Ba₁₂Si₃O₅ (space group Ia3̄d)
functional: r2SCAN+rVV10
computed E_g: 0.00 eV

GaScN₂ (space group P3m1)
functional: r²SCAN
net magnetic moment μ: 0.00 μ_B/atom

SiAs₄Se₈ (space group P4̄)
functional: DD-RSH-CAM with spin-orbit coupling
computed E_g: 2.02 eV

Pb₂Be₂AsP₃ (space group C2)
functional: r²SCAN
density: 5.79 g/cc
energy relative to competing phases: 175 meV per atom
cohesive energy: 3.38 eV atom⁻¹

Sc₂SiTe (space group R3̄m)
functional: RPA on RPBE's orbitals, for r2SCAN+rVV10's lowest face
E_surf (RPA): 0.80 J/m²

rhombohedral BiAlO3 (space group R3c)
functional: r²SCAN
high-frequency dielectric constant ε_∞: 5.43
lowest zone-center optical phonon frequency: 76 1/cm
max. Gamma-point phonon frequency (incl. LO/TO splitting): 743 1/cm

NiB₄ (space group R3̄m), (112̄3) facet, no spin
functional: r2SCAN+rVV10
work function Φ: 5.26 eV

CdPb₃Se₄ (space group R3̄m), neutral missing selenium atom (VSe), Se-rich
functional: r2SCAN+rVV10
formation energy E_f: 2.52 eV